Simulation summary

bare tungsten(110), reaction HfCp(NMe2)3 → C11H22HfN3* + H* (by C-H scission; HfCp(NMe2)3 = (cyclopentadienyl)tris(dimethylamido)hafnium) at a full inhibitor layer of diethyl sulfide (bound by Et2S → C2H5S* + C2H5*; 2.7 per nm²), 1.48 nm² cell
functional: r²SCAN+rVV10
remark: the inhibitors move aside, over an unknown barrier
Bader atomic charge of the W atom taking part in the reaction, at the transition state: 0.25 e
Bader atomic charge of the C atom taking part in the reaction, at the transition state: 0.18 e
Bader atomic charge of the H atom taking part in the reaction, at the transition state: -0.25 e

the reaction SiH3Cl* → SiH2Cl* + H* on Si-terminated TiSi(210) (axes b < c < a)
functional: optB88-vdW//rev-vdW-DF2
remark: the same calculation in rev-vdW-DF2 missed its lab check
ETS − EIS, with the adsorbed reactant as initial state: 0.16 eV
apparent activation barrier, referenced to the gas-phase reactant: -1.18 eV

surface obtained from the bare (111) face of bixbyite-structured In₂O₃ by exchanging 1.7 O per nm² for 2 F apiece, reaction O(surface) + 2 HF(g) → 2 F(surface) + H2O(g), 1.78 nm² cell
functional: RPBE//r²SCAN+rVV10
remark: not checked against measurements
average reaction energy from zero to this coverage: -1.70 eV
average ΔE of reaction over the coverage range from 0.6 per nm² to the present coverage: -1.67 eV

a-InGaZnO₄, O atom (neighbours Zn at 1.85 Å (which has 3 O), Zn at 1.97 Å (5 O), In at 2.09 Å (5 O); 2.97 Å from the defect) at an O vacancy (charge +2; the missing O was bonded to 2 In, 1 Ga and 1 Zn; nearest metals Zn at 2.5 Å, In at 2.5 Å, Ga at 2.7 Å, In at 2.8 Å and Zn at 3.1 Å), 1 eV broadening, energy scale calibrated to ZnO's measured peak
functional: r²SCAN with half a core hole
remark: such values missed their lab check; a learned potential made the glass
E_onset (O K-edge, σ = 0.25 Mb): 531.41 eV
centre of gravity of the oxygen K-edge X-ray absorption spectrum over 528–548 eV: 538.90 eV
energy of the 1st of 3 peaks in the oxygen K-edge X-ray absorption spectrum: 533.9 eV
O K-edge absorption peak energy (2nd of 3 peaks): 542.7 eV
O K-edge XAS peak energy E_peak (3rd of 3): 546.0 eV

polar orthorhombic (Pca21) HfO2 with Ti on 6.25% of the cation sites, stress-free, one quasi-random Hf30Ti2O64 cell, uniform polarization reversal through the tetragonal structure
functional: LDA
remark: the same calculation in r2SCAN+rVV10 missed its lab check; real films switch at far lower fields
intrinsic Ec from the steepest slope of the path (forward): 16.1 MV/cm
intrinsic coercive field from the maximum slope of the switching path, backward: 20.5 MV/cm

the gas-phase reaction Y(iPr-fmd)3 + H2O → Y(OH)(iPr-fmd)2 + HiPr-fmd, iPr-fmd: N,N'-diisopropylformamidinato
functional: ωB97M-V//PBE0-D3(BJ)
remark: not checked against measurements
reaction enthalpy change, ΔH_rxn (298 K): 46.5 kJ mol⁻¹
Gibbs free energy of reaction at 298 K and 1 bar: 20 kJ mol⁻¹
Gibbs free energy of reaction at 500 K and 1 bar: -1 kJ mol⁻¹
Gibbs free energy of reaction at 700 K and 1 bar: -22 kJ mol⁻¹

2H-molybdenum diselenide (space group P6₃/mmc), Cᵢ center
functional: r²SCAN+rVV10
remark: this charge state isn't settled
Q_Bader(C), q = -2: -1.07 e

gas-phase dissociative ionization e⁻ + Ir(MeCp)(C2H4)2 → Ir(MeCp)(C2H4)⁺ + C2H4 + 2 e⁻
functional: r²SCAN-D4//ωB97X-D3(BJ)
remark: not checked against measurements
thermochemical reaction threshold ΔE(0 K): 8.79 eV

H₂O* → OH* + H* on the Si-terminated NiSi₂(111) surface
functional: rev-vdW-DF2
d(O–H) at the transition state for the bond being cleaved: 1.32 Å
imaginary frequency of the transition state (magnitude, rigid slab): 1225 cm-1
net Bader charge of the adsorbate at the transition state: -0.42 e
ZPVE correction to the forward barrier height: -0.18 eV

gas-phase protolysis WH2Cp2 + HI → WHCp2I + H2
functional: transition-state theory with Eckart tunneling on ωB97M-V//ωB97X-D3(BJ)
remark: this method missed its lab check on rates
log10 of the per-collision reaction probability at 100 °C in the high-pressure limit: -15.6
log10 of the per-collision reaction probability at 200 °C in the high-pressure limit: -13.1
log10 of the per-collision reaction probability at 300 °C in the high-pressure limit: -11.4
log10 of the per-collision reaction probability at 400 °C in the high-pressure limit: -10.2

clean NiAl(110) surface, F atom (bonded to 2 Al of the surface; one of 2 alike) of reacted F2 (split into 2 × F (on Al)), coverage 1.08 per nm²
functional: RPBE ΔSCF on r²SCAN+rVV10 geometries
remark: not checked against measurements; other products may be lower
F 1s binding energy shift relative to F bonded to F in gas-phase F₂, after adding the work function of the adsorbate-free surface: -7.17 eV

amorphous Ga-Zn oxide (Ga:Zn = 2:1), Ga atom (with a share of the trapped electrons; neighbours O at 1.84, 1.89 and 2.01 Å; nearest metal Ga at 2.42 Å; 2.49 Å from the defect) at an O vacancy holding one H (charge -1; as H on metal; the missing O was bonded to 3 Ga; nearest metals Ga at 1.8 Å, Ga at 2.4 Å, Ga at 2.5 Å, Ga at 2.6 Å and Zn at 3.0 Å)
functional: HSE06 on r²SCAN geometries
remark: such values missed their lab check; a learned potential made the glass; metals trap two of the electrons, and in HSE06 such forms are almost never as stable as charge +1
C_Q(⁷¹Ga): -32.5 MHz
EFG tensor asymmetry: 0.64